r²SCAN+rVV10 run on AgMg2AlS4 [Pmn21] finished: volume = 21.8 Å³/atom